Relaxed structures from a DFT study of an ordered monolayer of the alcohol C8H18O (R-OH → RO* + ½ H2, R = octyl) on bare Cu(100)

They can include metastable forms, forms that only their symmetry keeps from distorting, and reference structures, such as a clean host or a free molecule. Many lattices were held, and may come from another functional. Learned potentials proposed many of the starting structures, and made any amorphous part.

A slab (16 C, 24 Cu, 34 H and 2 O atoms), relaxed in rev-vdW-DF2 with the first 12 atoms held:
76
Lattice="2.5175 7.5525 0 -5.035 0 0 0 0 36" pbc="T T F"
Cu -3.776 1.259 1
Cu -1.259 1.259 1
Cu -1.259 3.776 1
Cu 1.259 3.776 1
Cu -1.259 6.294 1
Cu 1.259 6.294 1
Cu -2.518 0 2.78
Cu 0 0 2.78
Cu -2.518 2.518 2.78
Cu 0 2.518 2.78
Cu -2.517 5.035 2.78
Cu 0 5.035 2.78
Cu -3.754 1.262 4.624
Cu -1.252 1.256 4.56
Cu -1.258 3.782 4.613
Cu -3.767 3.786 4.674
Cu -1.284 6.302 4.661
Cu 1.232 6.271 4.667
Cu 0.001 0.012 6.423
Cu -2.492 2.517 6.448
Cu 0.081 2.541 6.386
Cu -0.013 7.545 6.423
Cu -0.033 5.046 6.527
Cu -2.622 5.061 6.506
O -1.11 1.437 7.633
O -1.366 4.698 7.972
C -0.894 1.665 9.045
H -0.995 6.459 9.038
H -0.356 2.624 9.164
C -1.368 5.421 9.199
H 1.618 6.107 9.239
H -2.872 2.435 9.291
H -0.245 0.857 9.434
H -2.701 0.733 9.767
C -2.203 1.721 9.809
H -3.184 4.464 9.857
H -0.651 4.927 9.887
C -2.745 5.479 9.858
C -1.984 2.151 11.259
H -1.48 3.137 11.271
C -2.661 6.011 11.292
H -2.207 7.022 11.284
H 0.346 6.75 11.504
H -3.978 2.927 11.579
H -1.284 1.45 11.753
H -1.96 5.378 11.87
H 0.561 5.073 12.016
C 1.039 6.072 12.037
H -3.769 1.248 12.083
C -3.27 2.237 12.076
C -3.031 2.693 13.515
H -2.539 3.686 13.506
C 1.19 6.527 13.49
H 1.668 7.527 13.511
H -0.829 7.267 13.754
H 0.008 3.45 13.865
H -2.312 2.007 14
H 1.893 5.851 14.012
H -0.608 5.588 14.25
C -0.125 6.585 14.268
H 0.24 1.772 14.357
C 0.729 2.765 14.351
H -1.985 0.477 15.731
C 0.049 7.035 15.72
C 0.97 3.218 15.792
H -3.588 4.216 15.78
H -4.499 0.225 16.006
H -1.063 3.917 16.148
H 0.75 6.354 16.234
H -3.336 2.541 16.271
H -1.741 6.104 16.545
C -1.266 7.097 16.493
C -0.31 3.268 16.622
H -0.757 2.264 16.72
H -1.116 7.45 17.526
H -0.127 3.651 17.638

A slab (16 C, 24 Cu, 34 H and 2 O atoms), relaxed in rev-vdW-DF2 with the first 12 atoms held:
76
Lattice="-5.035 5.035 0 -2.5175 -5.035 0 0 0 36" pbc="T T F"
Cu -3.776 -1.259 1
Cu -1.259 -1.259 1
Cu -6.294 1.259 1
Cu -3.776 1.259 1
Cu -1.259 1.259 1
Cu -3.776 3.776 1
Cu -2.518 -2.517 2.78
Cu -5.035 0 2.78
Cu -2.518 0 2.78
Cu 0 0 2.78
Cu -5.035 2.518 2.78
Cu -2.518 2.518 2.78
Cu -1.265 -1.237 4.648
Cu -6.292 1.262 4.559
Cu -3.774 1.253 4.611
Cu -1.264 1.264 4.628
Cu -3.772 3.756 4.635
Cu -3.776 -1.263 4.673
Cu -2.509 -2.517 6.434
Cu -5.043 -0.015 6.412
Cu -5.023 2.554 6.419
Cu -5.035 5.025 6.407
Cu -5.014 -2.475 6.478
Cu -2.507 -0.052 6.493
O -6.2 1.273 7.636
O -2.912 1.267 7.913
C -6.021 1.24 9.071
H -1.258 1.023 9.173
C -2.333 1.298 9.213
H -5.595 3.342 9.208
H -4.396 -1.63 9.319
H -4.991 0.895 9.273
H -2.252 -2.103 9.515
H -6.718 0.491 9.496
C -6.25 2.6 9.71
H -3.548 2.992 9.716
H -2.835 0.527 9.837
C -5.02 -2.368 9.863
C -5.963 2.572 11.213
C -4.68 -2.377 11.352
H -0.484 -0.354 11.416
H -4.927 2.223 11.382
H -3.636 -2.709 11.498
H -4.248 -0.262 11.553
H -6.608 1.814 11.7
H -2.162 -0.769 11.756
C -1.124 -1.115 11.907
H -5.925 -0.688 11.88
H -2.786 1.898 11.863
C -4.885 -1.027 12.039
C -0.813 -1.158 13.403
C -4.581 -1.07 13.536
H -2.897 -4.084 13.625
H -4.808 3.534 13.554
H -3.542 -1.412 13.689
H -4.152 1.039 13.775
H -1.448 -1.927 13.886
H -5.216 -1.843 14.015
H -2.055 0.527 13.956
C -1.015 0.182 14.108
H -5.828 0.608 14.098
C -4.788 0.265 14.249
C -0.706 0.138 15.605
C -4.477 0.204 15.746
H -2.817 -2.766 15.826
H -7.218 -0.202 15.752
H -3.435 -0.131 15.885
H -4.1 2.34 15.986
H -1.337 -0.632 16.087
H -5.103 -0.576 16.219
H -1.964 1.81 16.22
C -3.433 -3.551 16.295
H -5.748 1.849 16.412
C -4.693 1.539 16.458
H -3.169 -3.593 17.364
H -4.404 1.487 17.519

A slab (16 C, 24 Cu, 34 H and 2 O atoms), relaxed in rev-vdW-DF2 with the first 12 atoms held:
76
Lattice="2.5175 7.5525 0 -5.035 0 0 0 0 36" pbc="T T F"
Cu -3.776 1.259 1
Cu -1.259 1.259 1
Cu -1.259 3.776 1
Cu 1.259 3.776 1
Cu -1.259 6.294 1
Cu 1.259 6.294 1
Cu -2.518 0 2.78
Cu 0 0 2.78
Cu -2.518 2.518 2.78
Cu 0 2.518 2.78
Cu -2.517 5.035 2.78
Cu 0 5.035 2.78
Cu -1.257 1.238 4.642
Cu -3.78 1.269 4.639
Cu -1.272 3.778 4.567
Cu 1.241 3.774 4.627
Cu -1.244 6.296 4.636
Cu 1.286 6.304 4.69
Cu -2.58 2.496 6.394
Cu -0.048 2.524 6.429
Cu -2.541 5.039 6.443
Cu 0.011 5.028 6.426
Cu 0.103 7.516 6.492
Cu -2.479 7.552 6.52
O -1.442 3.673 7.667
O -3.653 0.404 7.959
C -1.663 3.456 9.08
H -1.623 6.306 9.143
H -2.337 2.586 9.201
H 0.827 6.381 9.202
C -1.13 7.297 9.224
H 0.173 2.373 9.327
H -2.187 4.337 9.498
H -1.698 0.526 9.702
H 0.294 4.104 9.697
C -0.357 3.216 9.815
C 0.27 7.124 9.808
H -4.262 0.348 9.923
C -0.586 2.918 11.298
C 0.216 6.704 11.279
H -1.226 2.02 11.399
H -2.898 5.704 11.431
H -0.372 5.772 11.378
H -3.748 1.887 11.62
H -1.162 3.745 11.758
H 2.186 7.425 11.818
H -0.347 7.469 11.848
C 1.578 6.51 11.947
H -3.692 3.611 11.986
C 0.707 2.71 12.081
C 1.463 6.189 13.437
C 0.471 2.404 13.559
H 0.845 5.282 13.574
H -0.161 1.5 13.652
H -1.673 5.174 13.661
H -2.689 1.381 13.9
H 0.904 7.005 13.938
H -0.117 3.225 14.013
H -1.606 6.904 13.997
C -2.231 6.002 14.143
H -2.638 3.109 14.244
C -3.273 2.209 14.35
C -2.37 5.716 15.639
C -3.503 1.916 15.832
H -2.992 4.815 15.783
H -4.121 1.005 15.93
H -0.454 4.706 15.894
H 2.107 6.543 16.116
H -1.582 0.947 16.181
H -4.102 2.732 16.278
C -1.027 5.535 16.342
H -0.407 6.441 16.255
C -2.202 1.749 16.614
H -1.604 2.673 16.589
H -1.153 5.315 17.414
H -2.388 1.496 17.67

A slab (16 C, 28 Cu, 34 H and 2 O atoms), relaxed in rev-vdW-DF2 with the first 14 atoms held:
80
Lattice="-7.5525 2.5175 0 -2.5175 -5.035 0 0 0 36" pbc="T T F"
Cu -3.776 -3.776 1
Cu -8.811 -1.259 1
Cu -6.294 -1.259 1
Cu -3.776 -1.259 1
Cu -1.259 -1.259 1
Cu -6.294 1.259 1
Cu -3.776 1.259 1
Cu -7.553 -2.517 2.78
Cu -5.035 -2.518 2.78
Cu -2.518 -2.518 2.78
Cu -7.553 0 2.78
Cu -5.035 0 2.78
Cu -2.518 0 2.78
Cu 0 0 2.78
Cu -6.303 -1.25 4.587
Cu -3.778 -1.259 4.632
Cu -1.247 -1.272 4.589
Cu -3.774 -3.76 4.659
Cu -8.81 -1.264 4.662
Cu -3.777 1.249 4.657
Cu -6.296 1.261 4.662
Cu -2.538 -2.526 6.45
Cu -5.013 0.004 6.449
Cu -2.542 0.034 6.434
Cu -7.572 -2.556 6.462
Cu -10.058 -2.498 6.459
Cu -5.018 -2.526 6.454
Cu -7.546 -0.001 6.478
O -6.343 -1.333 7.69
O -1.369 -1.191 7.679
H -4.057 -3.961 9.047
C -6.422 -1.371 9.128
C -1.548 -1.073 9.104
H -2.627 -1.187 9.332
H -6.249 0.763 9.256
H -2.479 -4.68 9.415
H -7.489 -1.46 9.42
H -5.907 -2.284 9.493
H -4.728 -0.096 9.539
H -1.018 -1.907 9.604
C -1.047 0.266 9.626
C -5.815 -0.124 9.756
C -3.841 -4.587 11.118
H -3.734 -2.425 11.081
H -8.47 -2.922 11.344
C -6.065 -0.046 11.264
H -2.415 0.383 11.293
H -2.222 -3.213 11.547
H -7.155 -0.123 11.453
C -3.322 -3.263 11.678
H -0.878 -0.39 11.688
H -5.611 -0.92 11.771
H -4.445 1.302 11.778
C -5.545 1.245 11.899
H -3.498 -0.902 13.145
C -3.675 -3.062 13.15
H -4.777 -3.088 13.262
H -8.293 -1.497 13.435
C -5.906 1.378 13.379
H -7.007 1.323 13.488
H -3.295 -3.919 13.739
C -3.138 -1.761 13.746
H -2.033 -1.744 13.66
H -6.815 -2.319 13.94
H -5.507 0.509 13.937
C -7.919 -2.363 14.017
C -3.538 -1.555 15.208
H -3.32 0.618 15.235
H -4.642 -1.556 15.281
H -9.435 -2.23 15.55
C -8.331 -2.201 15.481
H -8.151 -0.026 15.536
H -3.196 -2.421 15.805
C -2.982 -0.263 15.806
H -1.879 -0.262 15.787
H -7.969 -3.07 16.061
C -7.81 -0.907 16.106
H -6.708 -0.886 16.113
H -3.298 -0.129 16.852
H -8.153 -0.788 17.145

A slab (16 C, 28 Cu, 34 H and 2 O atoms), relaxed in rev-vdW-DF2 with the first 14 atoms held:
80
Lattice="-7.5525 2.5175 0 -2.5175 -5.035 0 0 0 36" pbc="T T F"
Cu -3.776 -3.776 1
Cu -8.811 -1.259 1
Cu -6.294 -1.259 1
Cu -3.776 -1.259 1
Cu -1.259 -1.259 1
Cu -6.294 1.259 1
Cu -3.776 1.259 1
Cu -7.553 -2.517 2.78
Cu -5.035 -2.518 2.78
Cu -2.518 -2.518 2.78
Cu -7.553 0 2.78
Cu -5.035 0 2.78
Cu -2.518 0 2.78
Cu 0 0 2.78
Cu -3.771 -3.787 4.564
Cu -6.302 -3.746 4.638
Cu -8.809 -1.265 4.64
Cu -6.303 -1.268 4.64
Cu -3.758 -1.254 4.624
Cu -1.251 -1.278 4.662
Cu -6.313 1.274 4.678
Cu -5.019 -2.499 6.406
Cu -2.51 -2.481 6.431
Cu -5.006 -0.006 6.376
Cu -2.55 0.004 6.443
Cu -7.545 -2.592 6.547
Cu -7.547 0.019 6.499
Cu -0.015 -0.022 6.455
O -3.718 -3.748 7.639
O -7.648 -1.268 8.02
H -5.606 -1.096 8.472
C -6.606 -1.127 8.982
C -3.74 -3.692 9.089
H -6.948 0.98 9.066
H -2.022 -2.427 9.248
H -3.565 -1.546 9.185
H -4.798 -3.734 9.415
H -3.231 -4.593 9.48
C -3.065 -2.435 9.616
H -6.594 -2.013 9.65
C -6.791 0.151 9.786
H -4.705 0.628 10.093
H -7.718 0.062 10.38
C -5.621 0.496 10.703
H -8.57 -2.425 10.817
C -3.1 -2.363 11.146
H -2.898 -0.209 11.298
H -1.373 -1.084 11.42
H -5.419 -0.347 11.393
H -4.154 -2.401 11.486
C -5.888 1.764 11.514
H -2.617 -3.265 11.569
C -2.433 -1.115 11.729
H -6.343 -2.789 11.96
H -6.837 1.64 12.07
C -7.299 -2.919 12.504
H -7.707 -0.795 12.631
H -4.626 1.264 13.194
C -7.595 -1.658 13.317
C -2.522 -1.053 13.255
H -4.655 -3.958 13.397
H -3.587 -1.023 13.552
H -2.119 -1.989 13.685
H -0.716 0.068 13.661
H -8.572 -1.77 13.827
H -5.542 -1.269 13.839
C -1.799 0.14 13.878
C -6.517 -1.346 14.354
H -6.865 0.805 14.47
H -6.425 -2.202 15.049
C -6.78 -0.065 15.144
C -2.005 0.244 15.39
H -3.968 -2.688 15.592
H -3.083 0.394 15.597
H -7.721 -0.136 15.714
H -2.63 -3.822 15.872
H -1.739 -0.72 15.861
H -5.969 0.144 15.861
C -3.711 -3.665 16.03
H -3.883 -3.604 17.116

A slab (16 C, 28 Cu, 34 H and 2 O atoms), relaxed in rev-vdW-DF2 with the first 14 atoms held:
80
Lattice="-7.5525 2.5175 0 -2.5175 -5.035 0 0 0 36" pbc="T T F"
Cu -3.776 -3.776 1
Cu -8.811 -1.259 1
Cu -6.294 -1.259 1
Cu -3.776 -1.259 1
Cu -1.259 -1.259 1
Cu -6.294 1.259 1
Cu -3.776 1.259 1
Cu -7.553 -2.517 2.78
Cu -5.035 -2.518 2.78
Cu -2.518 -2.518 2.78
Cu -7.553 0 2.78
Cu -5.035 0 2.78
Cu -2.518 0 2.78
Cu 0 0 2.78
Cu -8.812 -1.253 4.592
Cu -6.28 -1.229 4.632
Cu -3.782 1.245 4.612
Cu -3.781 -3.778 4.651
Cu -3.753 -1.256 4.651
Cu -1.278 -1.256 4.656
Cu -6.296 1.23 4.652
Cu -7.559 -2.509 6.356
Cu -5.052 -2.477 6.36
Cu -7.536 2.493 6.388
Cu -2.569 -2.544 6.49
Cu -7.509 -0.024 6.469
Cu -2.471 0.04 6.509
Cu -5.058 0.034 6.552
O -8.808 -0.399 7.914
O -3.742 0.132 8.026
H -6.157 -2.823 8.377
H -0.969 -1.01 8.711
C -6.205 -3.801 8.937
C -1.126 -2.057 9.053
H -4.088 -3.976 9.238
H -6.62 -0.103 9.314
H -4.629 1.268 9.521
H -2.078 -2.066 9.618
C -5.001 -3.901 9.861
C -7.517 0.054 9.947
H -4.628 -1.804 10.267
H -7.736 -0.918 10.431
H -2.56 0.185 10.425
H -6.948 2.068 10.467
C -4.853 -2.729 10.834
C -7.24 1.136 10.993
H -2.81 -3.241 11.339
H -5.811 -2.547 11.36
H -0.625 -1.14 11.531
H -5.23 0.493 11.492
C -3.753 -2.997 11.866
C -6.164 0.775 12.015
H -3.217 -0.941 12.279
H -4.015 -3.91 12.437
H -8.098 -2.219 12.419
H -6.477 -0.127 12.576
C -3.501 -1.851 12.844
C -5.882 1.916 12.992
H -1.478 -2.445 13.345
H -4.442 -1.597 13.368
H -6.379 -3.702 13.505
H -6.82 2.194 13.51
C -2.412 -2.169 13.872
C -4.803 1.596 14.026
H -1.833 -0.123 14.253
H -6.789 -1.383 14.42
H -2.705 -3.068 14.451
H -5.094 0.693 14.597
C -2.13 -1.016 14.836
C -7.059 -2.288 14.997
H -3.066 -0.738 15.354
H -7.648 0.919 15.377
H -5.005 -2.82 15.511
H -7.998 -2.038 15.525
C -1.048 -1.336 15.867
C -5.959 -2.591 16.015
H -1.341 -2.192 16.497
H -0.859 -0.479 16.533
H -6.222 -3.464 16.635
H -5.787 -1.739 16.691

A slab (8 C, 16 Cu, 17 H and 1 O atoms), relaxed in rev-vdW-DF2 with the first 8 atoms held:
42
Lattice="2.5175 5.035 0 -5.035 0 0 0 0 36" pbc="T T F"
Cu -3.776 1.259 1
Cu -1.259 1.259 1
Cu -1.259 3.776 1
Cu 1.259 3.776 1
Cu -2.518 0 2.78
Cu 0 0 2.78
Cu -2.518 2.518 2.78
Cu 0 2.518 2.78
Cu -3.778 1.258 4.566
Cu -1.253 1.258 4.649
Cu -1.259 3.762 4.665
Cu 1.259 3.793 4.662
Cu -2.512 2.531 6.44
Cu 0.02 5.026 6.44
Cu -0.029 2.547 6.465
Cu -2.524 5.007 6.474
O -3.822 1.306 7.657
H -1.897 0.237 8.98
C -3.693 1.395 9.092
H -3.262 2.386 9.339
H 0.333 1.347 9.549
H -0.788 4.347 9.53
C -2.795 0.29 9.632
H 1.96 4.374 10.893
C -2.354 0.525 11.076
H -1.846 1.508 11.142
H 0.589 3.494 11.58
C 1.107 4.474 11.594
H -3.239 0.597 11.739
H -1.604 3.554 12.812
H -0.354 0.696 12.999
C 1.64 4.755 12.998
H -2.974 2.696 13.523
C -2.449 3.673 13.518
H 0.79 4.869 13.699
H -0.104 2.732 14.745
C -1.902 3.959 14.917
H -1.373 4.931 14.908
C -0.965 2.862 15.423
H -1.487 1.893 15.48
H -2.747 4.081 15.62
H -0.57 3.091 16.425

A slab (8 C, 16 Cu, 17 H and 1 O atoms), relaxed in rev-vdW-DF2 with the first 8 atoms held:
42
Lattice="2.5175 5.035 0 -5.035 0 0 0 0 36" pbc="T T F"
Cu -3.776 1.259 1
Cu -1.259 1.259 1
Cu -1.259 3.776 1
Cu 1.259 3.776 1
Cu -2.518 0 2.78
Cu 0 0 2.78
Cu -2.518 2.518 2.78
Cu 0 2.518 2.78
Cu -1.259 1.269 4.62
Cu -1.255 3.767 4.613
Cu -3.773 1.287 4.659
Cu 1.256 3.746 4.663
Cu -2.5 5.033 6.362
Cu 0.006 5.025 6.373
Cu -2.56 2.541 6.505
Cu 0.02 2.504 6.535
O -1.287 2.509 8.013
H -1.94 0.57 8.514
H -4.502 0.602 8.696
C -1.422 1.458 8.969
C -0.09 0.993 9.532
H -2.085 1.815 9.783
H 0.453 1.866 9.943
H 1.727 4.079 10.142
H -0.825 4.035 10.389
C 2.259 4.941 10.592
C -1.455 4.462 11.192
H -0.913 0.282 11.401
H -3.416 0.298 11.592
H -2.207 2.563 11.911
H 0.312 2.531 12.166
C -1.651 3.436 12.308
C -0.35 2.952 12.946
H -2.301 3.869 13.093
H 0.196 3.819 13.369
H -1.119 1.049 13.62
H -3.632 0.984 13.923
C -0.569 1.91 14.044
C -4.303 1.424 14.679
H -1.228 2.335 14.822
H -3.76 2.257 15.155
H -4.487 0.659 15.45

A slab (8 C, 16 Cu, 17 H and 1 O atoms), relaxed in rev-vdW-DF2 with the first 8 atoms held:
42
Lattice="5.035 0 0 0 5.035 0 0 0 36" pbc="T T F"
Cu 1.259 1.259 1
Cu 3.776 1.259 1
Cu 1.259 3.776 1
Cu 3.776 3.776 1
Cu 0 0 2.78
Cu 2.518 0 2.78
Cu 0 2.518 2.78
Cu 2.518 2.518 2.78
Cu 3.776 1.263 4.633
Cu 1.256 3.772 4.634
Cu 3.777 3.771 4.579
Cu 1.257 1.263 4.691
Cu 0.013 0.014 6.439
Cu 2.51 0.009 6.429
Cu 0.011 2.502 6.476
Cu 2.494 2.494 6.469
O 3.746 3.765 7.667
H 0.38 0.146 8.912
C 3.668 3.964 9.097
H 2.865 4.699 9.293
H 3.374 3.007 9.575
C 4.983 4.484 9.662
H 0.672 3.653 9.767
H 1.575 1.364 10.699
H 4.089 1.028 10.823
C 4.812 0.205 10.981
C 1.085 0.788 11.511
H 4.358 4.582 11.748
H 1.783 5.002 11.765
H 0.217 2.529 12.448
H 2.734 2.805 12.442
C 0.898 1.7 12.722
C 2.206 2.275 13.26
H 0.384 1.144 13.531
H 2.875 1.446 13.561
H 1.379 4.076 14.124
H 3.91 4.291 14.218
C 2.016 3.23 14.439
C 3.336 3.759 14.995
H 1.458 2.71 15.24
H 3.969 2.934 15.362
H 3.178 4.46 15.831
